DFT results

| crystal | space group | system | theory | remark | surface energy [J/m2] | measured |
|---|---|---|---|---|---|---|
| BeGePAs | R3m | (11-20) slab, 5.7 Å film | PBE | - | 0.8 | - |
| rhombohedral CsGeBr3 | R3m | (11-20) surface, 12.0 Å film | SevenNet-0 (machine-learned potential) | - | 0.0 | - |
| ordered CdS0.5Se0.5 | P3m1 | (11-20) slab, 8.6 Å film | PET-OMAD-S (machine-learned potential) | - | 0.3 | - |
| m-hafnium(IV) oxide | - | (001) slab, 10.5 Å film | r2SCAN | - | 1.7 | - |
| B2 ScRu | - | (110) slab, 6.7 Å film | PBE | doubtful: it includes the strain energy of another functional's geometry | 1.9 | - |
| ordered Mg0.75Cd0.25O | C2/m | (010) slab, 6.2 Å film | PBE | - | 1.6 | - |
| MgCdTe2 | R3m | (11-20) surface, 9.2 Å film | PBEsol | - | 0.3 | - |
| brookite (titanium(IV) oxide) | - | (010) slab, 4.6 Å film | PBE | - | 0.6 | TiO2 (brookite, Pbca): mean surface energy 1 J/m² (calorimetry) |